First-principles data

| Compound | Symmetry | Case | Functional | Result |
|---|---|---|---|---|
| CHfO6Si | P1, #1 | biaxially strained by +3% in the (100) plane, cell otherwise fixed | GGA-PBEsol | mean distance to the nearest neighbour 1.530 Å; shortest distance from C to its first shell of neighbours 1.337 Å; longest distance from C to its first shell of neighbours 1.534 Å |
| HfPtS2Se2 | - | two-dimensional structure | GGA-PBEsol | mean distance to the nearest neighbour 2.474 Å; height between the outermost atoms 3.282 Å; lattice constant a 3.627 Å; lattice constant b 5.937 Å; mean distance from the Hf site to its 6 nearest neighbours 2.607 Å |
| MnNi6Pt5 | P4/mmm, #123 | (001) plane strained biaxially by -2% | r²SCAN | strain normal to the (001) plane 2.953 % |
| GeSi7C8 | P3m1 | - | HSE06@PBE | computed band gap 2.8 eV |